When orthorhombic Mg3TaTi2Os6 in Cmmm, #65 is calculated with PET-MAD-S 1.6 (machine-learned potential), the volume is 15.1 Å³ per atom.

We ran MACE-MPA-0 (machine-learned potential) on trigonal Dy2O2S in P-3m1, #164 and found that its volume is 16.6 Å³ per atom.

When monoclinic Y4Ni4Ga in C2/m, #12 is calculated with DFT-PBEsol, the volume is 18.6 Å³ per atom.

When rhombohedral ordered Mg0.5Hg0.5S in R-3m, #166 is calculated with PET-OMat-S+D3(BJ) (machine-learned potential), the volume is 23.6 Å³ per atom.

We ran PET-OMAD-S (machine-learned potential) on orthorhombic Au3SnBi2 in Fmmm, #69 and found that its volume is 24.2 Å³ per atom.

We ran DFT-PBEsol on BaCa4Se5 in C2/m and found that its volume is 27.2 Å³ per atom.

When rhombohedral Cs2K2CdAsP in R3m, #160 is calculated with DFT-HSE06, the volume is 42.7 Å³ per atom.

When monoclinic Pb3STe2 in C2/m, #12 is calculated with DFT-HSE06, the volume is 31.9 Å³ per atom.

We ran vdW-DF-cx on monoclinic RuPd3Si4 in Pm, #6 and found that its volume is 14.4 Å³ per atom.

When monoclinic NbMo2SSe5 in Cm, #8 is calculated with GFN1-xTB (tight binding), the volume is 18.4 Å³ per atom.

We ran PET-OMat-S (machine-learned potential) on Ta12IrRh3 in Fm-3 and found that its volume is 17.2 Å³ per atom.

When tetragonal Sn2ZrTiO6 in I4mm, #107 is calculated with DFT (LDA), the volume is 13.0 Å³ per atom.